First-principles data

Calculations on a (11-20)-oriented surface of BaRhCu2 in No. 166 (8.5-Å-thick slab) with PBEsol yield a density of states within about 0.2 eV of the Fermi level of 0.547 states/eV per atom.
With DD-RSH-CAM, we obtain for Cs2GeF2Cl4 in I4/mmm a calculated band gap of 7.3 eV.
Calculations on SrPbZnReO6 in I-4 with r2SCAN yield a volume of 13 Å³/atom.
Calculations on TaMo8 in No. 139 with optB88-vdW yield a density of states within about 0.4 eV of the Fermi level of 0.617 states/eV per atom.
With PBEsol, we obtain for a neutral Mn vacancy defect (12-fold site) in TiMn12 in No. 12 (calculated in a cell of 26 atoms) a density of states within about 0.4 eV of the Fermi level of 1.322 states/eV per atom.
With r2SCAN+SOC, we obtain for a (100)-oriented surface of Zr6B2CS3 in No. 12 (22.5-Å-thick slab) (remark: doubtful: it includes the strain energy of another functional's geometry) a surface energy of 1.3 J/m2.
With HSE06, we obtain for a neutral O interstitial in Nb4V2CN5 in P3m1 (48-atom cell, from the pure elements) (remark: doubtful: it includes the strain energy of another functional's geometry) a formation energy of 3.7 eV.
With r2SCAN, we obtain for the (110) surface of Ta2MoCo in P4/mmm (6.7 Å film) a density of states within about 0.2 eV of the Fermi level of 0.852 states/eV per atom.
With MACE-MPA-0 (machine-learned potential), we obtain for a P atom occupying a N lattice site in Ta4Al2CN in No. 164 (sublattice concentration 1/4) a substitution energy of 2.0 eV.
Calculations on ordered Ta2Se1.5S1.5 in No. 6 with HSE06 yield a formation energy of -1.0 eV/atom.
With HSE06, we obtain for Zn substituting for Ga in SrIrGaO6 in P312 (1 in 6) a substitution energy of 3.2 eV.
With HISS+SOC, we obtain for a (11-20)-oriented surface of ordered Ca2NBr0.5I0.5 in No. 166 (3.7-Å-thick slab) a calculated smallest direct gap of 2.266 eV.
With r2SCAN, we obtain for an Au atom occupying a Ga lattice site in α-gallium oxide (25% Au-doped) a net spin moment of the cell of 2 μB and a largest spin moment on one atom of 0.891 μB.
With HSE06, we obtain for a Zn atom occupying a Ni lattice site (site 4 of 4) in RhCoNi4Al6 in No. 25 (sublattice concentration 1/8) a density of states within about 0.4 eV of the Fermi level of 0.247 states/eV per atom, a spin polarisation near the Fermi level of -6.17 %, a net spin moment of the cell of 4.019 μB and a largest spin moment on one atom of 1.473 μB.
Calculations on a (001)-oriented surface of TiSnS4 in No. 14 (12.2-Å-thick slab) with HISS yield a calculated smallest direct gap of 1.183 eV.
Calculations on Fe3Co3PdNi9 in No. 6 with PBEsol yield a density of states within about 0.4 eV of the Fermi level of 1.057 states/eV per atom, a spin polarisation near the Fermi level of -57.08 % and a largest spin moment on one atom of 2.785 μB.
Calculations on a neutral H vacancy (site 2 of 2) in H2CuSeO5 in P-1 (36-atom cell) with TASK yield a net spin moment of the cell of 3 μB and a largest spin moment on one atom of 0.784 μB.
Calculations on Si4C3Sn in No. 160 with PET-OMat-S (machine-learned potential) yield an elastic constant C44 of 85.36 GPa, a Poisson's ratio (Hill average) of 0.231, a Vickers hardness (empirical estimate) of 13.26 GPa, a longitudinal speed of sound in a polycrystal of 7.963 km/s, a transverse speed of sound in a polycrystal of 4.712 km/s and an elastic Debye temperature of 644.5 K.
With AM05, we obtain for a Cd atom occupying an Al lattice site (next to 4 Rh and 4 Ru) in Ru3RhAl4 in No. 123 (sublattice concentration 1/16) (remark: doubtful: it includes the strain energy of another functional's geometry) a substitution energy of 2.7 eV.
Calculations on a Ni atom occupying an Al lattice site (next to 8 Al and 4 Ti) in HfGa2-type TiAl2 (sublattice concentration 1/16) with r2SCAN yield a substitution energy of 0.0 eV.
With HSE06, we obtain for a neutral Pd vacancy (site 2 of 7) in PtPd14Bi in Amm2 (32-atom cell, from the pure elements) (remark: doubtful: it includes the strain energy of another functional's geometry) a formation energy of 1.1 eV.
Calculations on MgYPd5P2 in No. 123 with HSE06 yield a density of states within about 0.4 eV of the Fermi level of 0.171 states/eV per atom.
With PBEsol+D3(BJ), we obtain for a (010)-oriented surface of ordered Mg0.5Zn0.5Te in No. 33 (17.7-Å-thick slab) an electron affinity of 3.2 eV.
Calculations on a Nb atom occupying a Hf lattice site in HfRhCuAl in No. 216 (sublattice concentration 1/8) with MACE-MPA-0 (machine-learned potential) yield a substitution energy of 0.7 eV.
Calculations on PtBi2Se in R-3m with PBEsol yield a density of states within about 0.4 eV of the Fermi level of 0.468 states/eV per atom.
Calculations on a Nb atom occupying a Zr lattice site (4-fold site) in Zr3Ge2 in No. 127 (sublattice concentration 1/18) with r2SCAN+D3(BJ) yield a substitution energy of 0.4 eV.
Calculations on beryllium oxide in No. 136 with r2SCAN yield a median energy of the optical transitions of 15.12 eV.
With r2SCAN, we obtain for a (110)-oriented surface of PdCuZnAl in No. 99 (12.9-Å-thick slab) (remark: doubtful) a density of states within about 0.2 eV of the Fermi level of 0.299 states/eV per atom.
Calculations on MgCoZn12 in No. 12 with r2SCAN yield a lattice constant a of 10.70 Å, a lattice constant b of 7.156 Å and a lattice constant c of 5.354 Å.
With r2SCAN, we obtain for a neutral Pd vacancy defect in Ti2Pt2Pd in No. 127 (calculated in a cell of 30 atoms) a mean outward shift of the defect site's first shell of neighbours of 0.032 Å and a largest shift of a host atom of 0.075 Å.
Calculations on the (001) surface of beta-LiSn in I41/amd (17.1 Å film) with optB86b-vdW yield a density of states within about 0.2 eV of the Fermi level of 0.413 states/eV per atom.
Calculations on a 2D form of ordered In0.5Ga0.5Se in No. 51 (1L) with r2SCAN+D4 yield a hole mass (harmonic mean over directions) of 3.620 m_e.